Simulation summary

Task: estimate the PBE result for Ta replacing Zr in tetragonal Pb2ZrTiO6 in I4mm, no. 107 (1 out of 4) (remark: doubtful).
Answer: net spin moment of the cell 0.481 μB and largest spin moment on one atom 0.215 μB

Q: What does PBE give for Li substituting for Zn in Cd2ZnTe3 in P3m1 (1 in 4) (remark: doubtful)?
A: The net spin moment of the cell is 0.160 μB and the largest spin moment on one atom is 0.011 μB.